Computed values

crystal & case & method & remark & backward pull on the NH$_{3}$ unit 10.3 fs into the trajectory [eV/Å] & backward pull on the NH$_{3}$ unit 23.8 fs into the trajectory [eV/Å] & backward pull on the NH$_{3}$ unit 40.3 fs into the trajectory [eV/Å] & backward pull on the NH$_{3}$ unit 64.3 fs into the trajectory [eV/Å] & backward pull on the NH$_{3}$ unit 89.8 fs into the trajectory [eV/Å] & backward pull on the NH$_{3}$ unit 119.8 fs into the trajectory [eV/Å] \\
\hline
AlN(0001), with NH2 on three in four of the top Al atoms and NH3 on the rest & recoil ejection of NH3 from the surface, kick along the outward normal to the group NH3 as a whole, which has 1 N-Al bond to the surface and whose N lies 0.61 Å below the highest atom, 1.00 nm² cell at 0 K, one trajectory after a recoil of 2.618 eV & r²SCAN molecular dynamics & may be off, as the trajectory didn't conserve energy well & 1.98 & 1.31 & 0.54 & 0.16 & 0.16 & 0.10 \\